Computed values

Q: What does r2SCAN+U give for Ca2LaUO6 [#7]?
A: The other spins edge below the valence band top is 1.38 eV and the other spins edge above the conduction band bottom is 0.16 eV.

Task: estimate the r2SCAN result for AgRhF6 [#14].
Answer: other spins edge below the valence band top 0.32 eV and other spins edge above the conduction band bottom 2.05 eV